Within r2SCAN+SOC, MoCo4Al5 (P4/mmm) (remark: doubtful: the cells may be in different spin or electronic states, so their differences needn't come from the stated change) is found to have a mean density of states in a window of roughly ±0.2 eV centred on EF of 0.556 states/eV per atom.
Within DFT (LDA), CrFeIr2 (Pmmm) is found to have a mean density of states in a window of roughly ±0.2 eV centred on EF of 1.125 states/eV per atom, a mean Fermi speed of 3.387 10⁵ m/s, a spin polarization around the Fermi energy of 1.09 %, a VRH shear modulus G of 196.8 GPa, an E_VRH of 487.4 GPa and a largest on-site spin moment of 1.624 Bohr magnetons.